DFT results

Compound & Case & Functional & Remark & Result \\
\hline
amorphous InGaO_x (In/Ga = 1/1) & O atom (bonded to 1 In and 2 Ga; 1.81 Å from the defect) at an O vacancy (charge 0; the missing O was bonded to 1 In and 2 Ga; nearest metals Ga at 1.4 Å, In at 1.9 Å, Ga at 2.2 Å, In at 3.6 Å and Ga at 3.7 Å) & LAK on r2SCAN geometries & such values missed their lab check; a learned potential made the glass & C_Q(¹⁷O) 4.53 MHz \\
amorphous Ga-Zn oxide (Ga:Zn = 5:1) & O atom (of a hydroxyl; neighbours Ga at 1.96 Å (which has 4 O), Ga at 2.04 Å (5 O); H at 0.966 Å; 0.97 Å from the defect) at interstitial H (charge -1; as a hydroxyl; nearest metals Ga at 2.5 Å, Zn at 2.5 Å, Ga at 2.6 Å, Ga at 2.7 Å and Ga at 2.9 Å) & DFT-r2SCAN & such values missed their lab check; a learned potential made the glass; metals trap two of the electrons & C_Q(¹⁷O) -6.41 MHz; quadrupolar asymmetry parameter η_Q 0.86 \\
amorphous GaZnO_x (Ga/Zn = 1/1) & O atom (bonded to 1 Ga and 2 Zn; 3.02 Å from the defect) at interstitial H (charge +1; as a hydroxyl; nearest metals Zn at 2.2 Å, Ga at 2.3 Å, Zn at 2.4 Å, Zn at 2.6 Å and Ga at 2.6 Å) & LAK on r2SCAN geometries & such values missed their lab check; a learned potential made the glass & C_Q(¹⁷O) 4.66 MHz \\
amorphous InGaO_x (In/Ga = 1/2) & O atom (neighbours Ga at 2.09 Å (which has 5 O), In at 2.15 Å (5 O), In at 2.18 Å (6 O), In at 2.23 Å (6 O); 2.95 Å from the defect) at interstitial H (charge -1; as H on metal; nearest metals In at 1.9 Å, In at 2.0 Å, Ga at 3.2 Å, Ga at 3.2 Å and In at 3.5 Å) & HSE06 on r2SCAN geometries & such values missed their lab check; a learned potential made the glass; usually not the lowest form at this charge; includes a lasting rearrangement of the glass & C_Q(¹⁷O) 2.54 MHz; quadrupolar asymmetry parameter η_Q 0.86 \\
amorphous mixed oxide of indium, gallium and zinc in the atomic proportions 1:3:2 & O atom (bonded to 3 Ga at 1.83 to 1.96 Å), defect-free, quenched sample 8 & DFT-r2SCAN & such values missed their lab check; a learned potential made the glass & C_Q(¹⁷O) -3.53 MHz; quadrupolar asymmetry parameter η_Q 0.80 \\
amorphous In-Ga-Zn oxide (In:Ga:Zn = 3:2:1) & O atom (bonded to 2 Ga and 1 Zn; 2.56 Å from the defect) at interstitial H (charge -1; as H on metal; nearest metals Zn at 1.7 Å, Zn at 1.8 Å, Ga at 3.1 Å, Zn at 3.1 Å and Ga at 3.2 Å) & HSE06 on r2SCAN geometries & such values missed their lab check; a learned potential made the glass; usually not the lowest form at this charge & C_Q(¹⁷O) 5.78 MHz \\
amorphous GaZnO_x (Ga/Zn = 1/2) & O atom (bonded to 1 Ga and 2 Zn at 1.85 to 1.92 Å), defect-free, quenched sample 6 & HSE06 on r2SCAN geometries & such values missed their lab check; a learned potential made the glass & C_Q(¹⁷O) 4.73 MHz \\
amorphous In-Zn oxide (In:Zn = 2:1) & O atom (bonded to 1 In and 3 Zn; 3.83 Å from the defect) at interstitial H (charge +1; as a hydroxyl; nearest metals Zn at 2.4 Å, In at 2.5 Å, Zn at 2.5 Å, In at 2.9 Å and Zn at 3.1 Å) & HSE06 on r2SCAN geometries & such values missed their lab check; a learned potential made the glass & C_Q(¹⁷O) 2.21 MHz \\
Ga2O3 (amorphous) & O atom (bonded to 3 Ga at 1.88 to 1.89 Å), defect-free, quenched sample 8 & DFT-r2SCAN & such values missed their lab check; a learned potential made the glass & C_Q(¹⁷O) 6.38 MHz; quadrupolar asymmetry parameter η_Q 0.10 \\
amorphous InGaO_x (In/Ga = 3/1) & O atom (bonded to 4 In; 2.83 Å from the defect) at an O vacancy (charge +2; the missing O was bonded to 3 In and 1 Ga; nearest metals In at 2.2 Å, Ga at 2.2 Å, In at 2.3 Å, In at 2.5 Å and In at 3.3 Å) & DFT-r2SCAN & such values missed their lab check; a learned potential made the glass; the structure isn't a minimum in HSE06 & C_Q(¹⁷O) 2.21 MHz; quadrupolar asymmetry parameter η_Q 0.83 \\
amorphous mixed oxide of indium, gallium and zinc in the atomic proportions 1:3:6 & O atom (bonded to 1 Ga and 2 Zn at 1.83 to 1.96 Å), defect-free, quenched sample 6 & HSE06 on r2SCAN geometries & such values missed their lab check; a learned potential made the glass & C_Q(¹⁷O) 3.52 MHz \\
amorphous In-Zn oxide (In:Zn = 1:1) & O atom (bonded to 1 In and 3 Zn; 3.69 Å from the defect) at interstitial H (charge -1; as a hydroxyl; nearest metals In at 2.6 Å, Zn at 2.6 Å, In at 2.6 Å, In at 2.9 Å and Zn at 2.9 Å) & DFT-r2SCAN & such values missed their lab check; a learned potential made the glass; metals trap two of the electrons, and in HSE06 such forms are almost never as stable as charge +1; includes a lasting rearrangement of the glass & C_Q(¹⁷O) 3.88 MHz; quadrupolar asymmetry parameter η_Q 0.78 \\